Computed values

With r2SCAN, we obtain for an O atom (bonded to 3 Ga; 3.63 Å from the defect) at interstitial H (charge -1; as a hydroxyl; nearest metals Ga at 2.5 Å, Ga at 2.5 Å, Ga at 2.6 Å, Ga at 2.6 Å and Ga at 3.0 Å) in amorphous In-Ga oxide (In:Ga = 1:5) (remark: such values missed their lab check; a learned potential made the glass; metals trap two of the electrons, and in HSE06 such forms are almost never as stable as charge +1) an oxygen-17 quadrupolar coupling C_Q of 5.33 MHz and a quadrupolar asymmetry of 0.26.
With LAK on r²SCAN geometries, we obtain for an O atom (bonded to 2 In and 1 Ga; 3.49 Å from the defect) at an O vacancy holding two H (charge 0; as two H on metals; the missing O was bonded to 2 Ga; nearest metals Ga at 1.7 Å, Ga at 1.9 Å, Ga at 2.6 Å, In at 3.4 Å and In at 3.5 Å) in amorphous ternary oxide containing indium and gallium in a mole ratio of 1 to 2 (remark: such values missed their lab check; a learned potential made the glass; includes a lasting rearrangement of the glass) an oxygen-17 quadrupolar coupling C_Q of 3.48 MHz.
Calculations on an O atom (bonded to 1 Ga and 3 Zn; 3.28 Å from the defect) at an O vacancy (charge +2; the missing O was bonded to 1 Ga and 3 Zn; nearest metals Ga at 2.1 Å, Zn at 2.2 Å, Zn at 2.3 Å, Zn at 2.4 Å and Zn at 3.7 Å) in amorphous ternary oxide containing gallium and zinc in a mole ratio of 1 to 1 with LAK on r²SCAN geometries (remark: such values missed their lab check; a learned potential made the glass; the sign means little, as η is near 1) yield an oxygen-17 quadrupolar coupling C_Q of 1.25 MHz.
With r2SCAN, we obtain for an O atom (bonded to 4 Zn at 1.94 to 2.01 Å) in amorphous ternary oxide containing gallium and zinc in a mole ratio of 1 to 5 (pristine structure from quench run 6) (remark: such values missed their lab check; a learned potential made the glass) an oxygen-17 quadrupolar coupling C_Q of -1.88 MHz and a quadrupolar asymmetry of 0.73.